Formula & Space group & Method & Result \\
\hline
CsUTe$_{2}$Cl & #11 & r2SCAN+rVV10 & electrons per atom (filled shells, Cs 5p) 6.0; band centre from the valence band top (filled shells, Cs 5p) -8.35 eV; electrons per atom (filled shells, U 6d) 2.3; electrons per atom (filled shells, U 5f) 2.9; band centre from the valence band top (filled shells, U 5f) -0.53 eV; electrons per atom (filled shells, Te 5s) 1.7 \\
ZrNiSn & #186 & r2SCAN & electrons per atom (filled shells, Sn 5p) 3.2; band centre from the Fermi level (filled shells, Sn 5p) -3.22 eV \\